Calculated properties

Ba4O3 (space group No. 215) by MACE-MPA-0 (machine-learned potential) → V/N 32.8 Å³/atom
MgAg2Sn (space group No. 123) by LAK → V/N 21.0 Å³/atom